{"formula": "gas-phase reaction BiPhCl2 → BiCl2 + Ph", "xc": "ωB97M-V//PBE0-D3(BJ)", "remark": "not checked against measurements", "bond dissociation enthalpy, ΔH_298 [kJ/mol]": 243.7, "ΔG_rxn at 298 K and 1 bar [kJ/mol]": 191, "ΔG_rxn at 500 K and 1 bar [kJ/mol]": 153, "ΔG_rxn at 700 K and 1 bar [kJ/mol]": 116}
{"formula": "formation of Ta(HF)(NH)F3* from Ta(NH2)F4* on the N-terminated (10-11) facet of ε-phase TaN", "xc": "rev-vdW-DF2", "remark": "this method missed its lab check", "intrinsic activation energy of the surface step, from the adsorbed reactant [eV]": 1.59}
{"formula": "amorphous In-Ga-Zn oxide (In:Ga:Zn = 1:2:1)", "case": "O atom (bonded to 2 In, 1 Ga and 1 Zn; 3.16 Å from the defect) at interstitial H (charge -1; as H on metal; nearest metals Zn at 1.7 Å, Ga at 1.9 Å, Ga at 2.5 Å, Ga at 2.8 Å and Zn at 3.1 Å)", "xc": "HSE06 on r2SCAN geometries", "remark": "such values missed their lab check; a learned potential made the glass; usually not the lowest form at this charge; includes a lasting rearrangement of the glass", "C_Q(¹⁷O) [MHz]": 3.30}
{"formula": "amorphous indium gallium zinc oxide with an atomic ratio of In:Ga:Zn = 1:4:1", "case": "O atom (bonded to 1 In and 2 Ga; 3.24 Å from the defect) at an O vacancy (charge 0; the missing O was bonded to 1 In and 2 Ga; nearest metals Ga at 1.3 Å, Ga at 1.7 Å, In at 2.5 Å, Ga at 3.1 Å and Ga at 3.4 Å)", "xc": "LAK on r2SCAN geometries", "remark": "such values missed their lab check; a learned potential made the glass", "C_Q(¹⁷O) [MHz]": 4.44}
{"formula": "single MoS2 sheet", "case": "one impact of a neutral 25 eV H atom, incident along the normal, on a line that passes 1.44 Å from S at the top and 1.89 Å from S at the top, slab at 0 K", "xc": "r2SCAN molecular dynamics", "remark": "not checked against measurements; one trajectory, not a mean", "substrate broken-bond count (final state)": 0.00}
{"formula": "polar o-phase (Pca21) HfO2 (011) film with 8 layers of metal ions and vacuum on both sides", "case": "slab at +1.5% equibiaxial strain, polar axis along [001], coverage of 1 OH⁻ (positive face) and 1 H⁺ (negative face) per 38 Å²", "xc": "r2SCAN+rVV10", "remark": "not checked against measurements", "percent change in the distance between cation planes 7 and 8 with respect to the bulk (counting from the positively polarized surface) [%]": -11.4}
{"formula": "breakup of the free negative ion CoF⁻ into atomic cobalt and F⁻", "xc": "ωB97M-V//ωB97X-D3(BJ)", "remark": "not checked against measurements", "ΔE of dissociation at 0 K [eV]": 2.95}
{"formula": "N-decorated O vacancy near the interface of amorphous HfO2 on amorphous InGa3Zn2O8", "case": "0.7 Å from interface 1 on the amorphous InGa3Zn2O8 side", "xc": "HSE06 hybrid DFT", "remark": "one site in one model", "M_tot (spin) for charge state -1 [Bohr magnetons]": 0.00, "closest-neighbor bond length of the N atom, to Ga, charge state -1 [Å]": 1.884, "Q(N) from IAO analysis, charge state -1 [e]": -1.18}
{"formula": "dissociation of adsorbed SiH2 into adsorbed SiH and H on Ru(0001)", "xc": "r2SCAN+rVV10//rev-vdW-DF2", "remark": "the same calculation in rev-vdW-DF2 missed its lab check", "intrinsic activation energy of the surface step, from the adsorbed reactant [eV]": 0.02}
{"formula": "Pt5Al3", "sg": "Pbam, orthorhombic", "case": "r2SCAN cell and atomic positions, with b > a > c", "xc": "DFT (PBEsol)", "ρ₀λ product along a (constant mean free path approximation) [×10⁻¹⁶ Ω m²]": 26.7, "ρλ along the b axis at constant λ [×10⁻¹⁶ Ω m²]": 14.6, "(ρ₀λ)_c, constant mean free path [×10⁻¹⁶ Ω m²]": 22.2, "ρλ product (constant mean free path, from the direction-averaged conductivity) [×10⁻¹⁶ Ω m²]": 19.9}
{"formula": "bare buckled-dimer Si(100)-p(2×2) vs a-Al2O3 (7.2 OH/nm²)", "case": "initial uptake of (tert-butyl)phosphine with no inhibitor, at 10 Pa precursor", "xc": "transition-state theory on r2SCAN+rVV10 (no better than guessing on published processes)", "remark": "this method missed its lab check on sticking probabilities; first steps on ideal surfaces, not a film's selectivity; one patch of a glass that a learned potential made; the limits are for a further step that takes 1 s or no time; the slab has a lower form; this approach missed its lab check on selectivity; uptake on Al2O3 may be too low; uptake on bare Si may be too low", "lower limit on log10 of the uptake rate on the bare Si surface normalized to that on Al2O3 at 400 °C": 9.9, "lower limit on log10 of the uptake rate on the bare Si surface normalized to that on Al2O3 at 500 °C": 7.0, "lower limit on log10 of the uptake rate on the bare Si surface normalized to that on Al2O3 at 600 °C": 5.4, "log10 uptake rate ratio (bare Si/Al2O3, 400 °C, upper bound)": 16.7, "log10 uptake rate ratio (bare Si/Al2O3, 500 °C, upper bound)": 15.7, "log10 uptake rate ratio (bare Si/Al2O3, 600 °C, upper bound)": 14.4}
{"formula": "Ca substituting for Al at the (10-14) twin boundary in corundum Al2O3", "case": "substituting on the most open Al site, charge -1, one solute atom per 0.67 nm²", "xc": "r2SCAN meta-GGA", "remark": "not checked against measurements; no finite-size charge correction; the two grains differ in potential", "bulk-to-segregation-site energy difference for the solute, substitutional in bulk Al2O3 as reference (negative = exothermic segregation) [eV]": -1.99}
{"formula": "tetragonal SrTiO3", "case": "substitutional Mg impurity at the Ti site, charge -1, spin 1/2, about C1 symmetry, nucleus: Sr with 12 O at 2.61 to 2.92 Å, 2.61 Å from the atom with the most spin", "xc": "HSE06 hybrid DFT", "remark": "this charge is never the stable one; some of the distortion may be the host's own", "⁸⁷Sr quadrupolar coupling constant CQ [MHz]": 13.1, "nuclear quadrupole coupling asymmetry η": 0.87, "N↑ − N↓ in the atom's Voronoi cell [electrons]": -0.004, "integrated s spin density inside the atomic PAW sphere [electrons]": -0.003, "d contribution to the site's PAW-sphere spin magnetisation [electrons]": -0.003}
{"formula": "amorphous indium gallium zinc oxide with an atomic ratio of In:Ga:Zn = 2:1:1", "case": "O atom (bonded to 3 In and 1 Zn; 2.39 Å from the defect) at an O vacancy holding two H (charge 0; as two H on metals; the missing O was bonded to 4 In; nearest metals In at 1.9 Å, In at 2.4 Å, In at 2.6 Å, In at 3.5 Å and In at 3.6 Å)", "xc": "LAK on r2SCAN geometries", "remark": "such values missed their lab check; a learned potential made the glass; includes a lasting rearrangement of the glass", "C_Q(¹⁷O) [MHz]": -0.96}
{"formula": "B4C", "sg": "Cm, monoclinic", "case": "substitutional F impurity at the C site, Wyckoff 2a site, 4-fold coordinated by B, mean neighbour distance 1.56 Å", "xc": "G0W0@r2SCAN + r2SCAN relaxation energies", "remark": "the host's gap may be too narrow; not converged with the cell's size; not checked against measurements", "(1+/1-) defect level above the top of the valence band [eV]": 1.84}
{"formula": "diamond cubic Si", "sg": "Fd-3m, cubic", "case": "Ge substitutional complexed with the Co interstitial, charge +1, spin 1, about C2v symmetry, nucleus: Si with 4 Si at 2.35 to 2.39 Å and 1 Co at 2.42 Å, 2.42 Å from the atom with the most spin, mean of 2 alike", "xc": "r2SCAN on HSE06 geometries", "N↑ − N↓ in the atom's Voronoi cell [electrons]": 0.048}
{"formula": "amorphous SiO2 with 4.1 OH per nm²", "case": "reaction O-H* + RuCp2 → O-Ru(C5H5)* + CpH (RuCp2 = bis(cyclopentadienyl)ruthenium) at a full inhibitor layer of acetic acid (bound by AcOH + OH* → C2H3O2* + H2O; 3.4 per nm²), less one molecule per cell,, 1.45 nm² cell, gas at 10 Pa", "xc": "transition-state theory on optB88-vdW//r2SCAN+rVV10", "remark": "not checked against measurements; one patch of a glass that a learned potential made; the slab has a lower form; with estimated vibrations", "log10 of the net rate per site in s⁻¹ at 150 °C, for this reaction in the absence of competing ones": -16.5, "log10 of the net rate per site in s⁻¹ at 250 °C, for this reaction in the absence of competing ones": -13.5, "log10 of the net rate per site in s⁻¹ at 350 °C, for this reaction in the absence of competing ones": -11.4}
{"formula": "amorphous indium gallium zinc oxide with an atomic ratio of In:Ga:Zn = 4:2:3", "case": "O atom (bonded to 1 In and 2 Ga; 2.86 Å from the defect) at interstitial H (charge -1; as H on metal; nearest metals In at 1.9 Å, In at 1.9 Å, Ga at 2.8 Å, Ga at 2.9 Å and In at 3.2 Å)", "xc": "HSE06 on r2SCAN geometries", "remark": "such values missed their lab check; a learned potential made the glass; usually not the lowest form at this charge", "C_Q(¹⁷O) [MHz]": 5.59}
{"formula": "amorphous TiO2 with 4.1 OH per nm²", "case": "reaction OH* + AcOH → OAc* + H2O (AcOH = acetic acid), 1.46 nm² cell, gas at 10 Pa", "xc": "transition-state theory on optB88-vdW//r2SCAN+rVV10", "remark": "r2SCAN+rVV10 missed its lab check on sticking probabilities; one patch of a glass that a learned potential made", "Arrhenius activation energy of the reaction from the adsorbed state at 250 °C [eV]": 0.17, "log10 of the forward rate constant from the adsorbed state (s⁻¹) at 250 °C": 11.1, "log10(k_−1/s⁻¹) for the reverse step at 250 °C": 12.7, "log10 of the fraction of impinging molecules that react at 250 °C": 0.0}
{"formula": "4H-SiC", "case": "migration of the Bi_Si–Vac_Si pair, path: the lowest for long-range travel within one plane, charge +1", "xc": "DFT (PBEsol)", "remark": "a rival form or path lies close; not checked against measurements", "migration volume (positive if pressure raises the barrier) [Å³]": 10.8}
{"formula": "bare copper(111) versus amorphous Ta2O5, OH coverage 4.7 nm⁻²", "case": "initial uptake of (cyclopentadienyl)trimethoxohafnium with no inhibitor, at 10 Pa precursor", "xc": "transition-state theory on r2SCAN+rVV10 (no better than guessing on published processes)", "remark": "this method missed its lab check on sticking probabilities; first steps on ideal surfaces, not a film's selectivity; one patch of a glass that a learned potential made; the limits are for a further step that takes 1 s or no time; the slab has a lower form; this approach missed its lab check on selectivity", "lower bound on the orders of magnitude by which uptake is faster on Cu(111) than on Ta2O5 at 150 °C": -1.7, "lower bound on the orders of magnitude by which uptake is faster on Cu(111) than on Ta2O5 at 250 °C": -5.2, "lower bound on the orders of magnitude by which uptake is faster on Cu(111) than on Ta2O5 at 350 °C": -6.6, "upper limit of log10(R_Cu(111)/R_Ta2O5) for uptake at 150 °C": -0.2, "upper limit of log10(R_Cu(111)/R_Ta2O5) for uptake at 250 °C": -1.4, "upper limit of log10(R_Cu(111)/R_Ta2O5) for uptake at 350 °C": -2.4}
{"formula": "Si/Ti-terminated FeB-type TiSi(001) with a flat, clean surface", "case": "cut with its top layer 1.13 Å above the next (Si/Ti) layer, primitive surface cell", "xc": "LAK + Boltzmann transport", "remark": "the same calculation in r2SCAN missed its lab check on pure metals", "complement of the specularity parameter, 1 - p (0 for specular scattering)": 0.212, "direction-averaged (ρ − ρ_bulk)·d per surface of a thick film [μΩ cm nm]": 11.27, "excess resistivity × film thickness per surface, thick-film limit, for current flow along [010] [μΩ cm nm]": 10.44, "excess resistivity × film thickness per surface, thick-film limit, for current flow along [100] [μΩ cm nm]": 12.10, "diffuse scattering fraction 1 - p before relaxation (0 for specular scattering)": 0.216, "surface-scattering contribution to the resistivity–thickness product per surface, thick-film limit, for fully diffuse scattering (p = 0) [μΩ cm nm]": 53.24}
{"formula": "[VF6]³⁻ dissolved in water", "case": "spin-1 octahedral complex", "xc": "B3LYP-D4/C-PCM with no outer waters", "harmonic frequency of the highest-energy normal mode [cm^-1]": 463}
{"formula": "the reaction Al(EtCp)* → Al* + (EtCp)* on Al/Ni-terminated NiAl(110)", "xc": "rev-vdW-DF2", "transition-state Al–C bond length for the bond being broken [Å]": 3.50, "magnitude of the imaginary frequency at the transition state in the rigid-slab approximation [cm^-1]": 36, "transition-state net Bader charge of the adsorbate [e]": 0.02, "ZPE(TS) − ZPE(reactant state) [eV]": -0.10}